Simulation summary

intermetallic Ba3Mg4La (space group P4/mmm, No. 123), Y_{La}, substituted fraction x = 1/4 by DFT-HSE06 → density of states within about 0.4 eV of the Fermi level 0.805 states/eV per atom
ReSe7TeW3 (space group Pm, No. 6) by r2SCAN+SOC → density of states within about 0.4 eV of the Fermi level 0.211 states/eV per atom
SnSi13 (space group Imm2), Ga substituting for Si (site 1 of 7), 1 in 26 by DFT-r2SCAN → substitution energy 0.59 eV
La3BiSe2 (lanthanum bismuth selenide) (space group P-3m1, No. 164), (10-10) surface, t_film = 15.2 Å by SCAN+rVV10 → work function 3.04 eV
Sn3TeSeS4, sheet by TPSS (remark: doubtful) → ionization potential 6.11 eV
intermetallic SrCaAuAg (space group F-43m, No. 216) by MACE-MPA-0 (machine-learned potential) (remark: without LO-TO splitting) → highest zone-center phonon 141 cm-1
La2ZnSi (lanthanum zinc silicide) (space group P2_1/m, No. 11), neutral C_{i}, 32-atom host supercell by DFT-r2SCAN → density of states within about 0.4 eV of the Fermi level 0.814 states/eV per atom
Co3PtPd (space group R3m) by DFT-r2SCAN → transverse speed of sound in a polycrystal 2.720 km/s, elastic Debye temperature 387.5 K